First-principles data

DFT (LDA) predicts that the (100) surface of PuCu2Si2 [I4/mmm] (3.9 Å film) (remark: not the ground state) has a vacuum work function of 4.3 eV.
DFT (r2SCAN) gives a (100) slab of AgSO4 (silver(II) sulfate) [I-4, tetragonal] (5.9 Å slab) a vacuum work function of 7.5 eV.
optB88-vdW gives a (001) slab of Mo4Ta3 [I4/mmm, tetragonal] (11.2 Å slab) a vacuum work function of 3.7 eV.
optB88-vdW predicts that a (010) slab of Ag4PdSn [C2/m, monoclinic] (6.4 Å slab) has a vacuum work function of 4.5 eV.
DFT-PBEsol predicts that a (010) slab of Co2Ga5La [Immm, orthorhombic] (17.1 Å slab) has a vacuum work function of 4.1 eV.
optB88-vdW gives the (001) surface of Hf2Zr2Nb3N7 [C2/m] (14.0 Å film) a vacuum work function of 2.6 eV.
DFT-PBEsol predicts that a (010) film of CaTe3Y2 (roughly 9 Å in thickness, outermost Ca sites occupied by Pb) has a vacuum work function of 3.2 eV.
rSCAN predicts that a (110) slab of Heusler Co2GaMn [Fm-3m, cubic] (8.0 Å slab) has a vacuum work function of 4.8 eV.
r2SCAN+SOC gives the (010) surface of Sc2PtSn [P21/m] (8.8 Å film) a vacuum work function of 3.8 eV.
hybrid DFT (HSE06) gives a (100) slab of As2BaPt2 [I4/mmm, tetragonal] (4.5 Å slab) a vacuum work function of 3.6 eV.
AM05 gives a (100) slab of O8TiVW2 [Imm2, orthorhombic] (10.1 Å slab) a vacuum work function of 4.1 eV.
HISS gives a (110) film of CaNbRh2 (roughly 9 angstroms thick, using the ordered phase's crystallographic axes, outermost calcium atoms replaced by strontium) a vacuum work function of 3.2 eV.
DFT (LDA) predicts that the (010) surface of Y3RhNi [P21/m] (5.9 Å film) has a vacuum work function of 2.2 eV.
AM05 predicts that a (11-20) slab of BaCoLa2 [P-3m1, trigonal] (10.1 Å slab) has a vacuum work function of 1.6 eV.
HSEsol gives a (11-20) slab of As2Mg2Y [P-3m1, trigonal] (10.7 Å slab) a vacuum work function of 3.3 eV.
MVS predicts that a (10-10) slab of In2MgRh3 [P-3m1, trigonal] (7.7 Å slab) (remark: doubtful) has a vacuum work function of 4.3 eV.
DFT (r2SCAN) predicts that a (100) slab of CuMoTi [P4/nmm, tetragonal] (4.7 Å slab) has a vacuum work function of 3.8 eV.
DFT (LDA) gives the (001) surface of PdPS [P213] (14.5 Å film) a vacuum work function of 5.4 eV.
r2SCAN+SOC predicts that a (110) slab of Ag5Mg4Zr [P4/mmm, tetragonal] (9.0 Å slab) has a vacuum work function of 4.0 eV.
rMS-RPBEl gives a (101) slab of AuNi3Zn2 [P4/mmm, tetragonal] (8.0 Å slab) a vacuum work function of 4.2 eV.
r2SCAN+D3(BJ) gives a sheet of Nb2PdS3Se3 [Cm, monoclinic] (1-layer slab) (remark: doubtful) a vacuum work function of 5.3 eV.
MS-PBEl predicts that a (100) slab of Pd2Y3 [P4/mbm, tetragonal] (3.8 Å slab) has a vacuum work function of 3.0 eV.
hybrid DFT (HSE06) gives a (110) film of NSZr4 (~8 Å thick ({100} of the parent tetragonal lattice), outermost S replaced by Se) a vacuum work function of 3.0 eV.
DFT (LDA) gives a (001) slab of Al3Ga2Mg2 [C2/m, monoclinic] (13.3 Å slab) a vacuum work function of 4.3 eV.
DFT (r2SCAN) gives a (10-10) slab of Mg2NiSi [P6_3/mmc, hexagonal] (10.6 Å slab) a vacuum work function of 3.5 eV.
vdW-DF-C09 gives the (010) surface of Sn5BiSe6 [C2/m] (18.6 Å film) a vacuum work function of 3.8 eV.
hybrid DFT (HSE06) predicts that the (100) surface of CrRh8 [I4/mmm] (8.0 Å film) has a vacuum work function of 4.2 eV.
mBEEF predicts that a (101) slab of AuCa4Pt [P4/mmm, tetragonal] (16.2 Å slab) has a vacuum work function of 2.8 eV.
HISS predicts that a (110) film of Au2BiSr2 (roughly 14 angstroms thick, using the ordered phase's crystallographic axes, outermost strontium atoms replaced by calcium) (remark: doubtful) has a vacuum work function of 3.0 eV.
DFT (r2SCAN) gives the (101) surface of Zr4CoAg [P4/mcc] (8.3 Å film) a vacuum work function of 3.4 eV.
HSE12s predicts that a (001) slab of AgZn4 [C2/m, monoclinic] (16.5 Å slab) has a vacuum work function of 4.0 eV.
DFT (r2SCAN) predicts that a (0001) slab of Au2Co3Ta2 [R-3m, rhombohedral] (13.3 Å slab) (remark: doubtful) has a vacuum work function of 4.8 eV.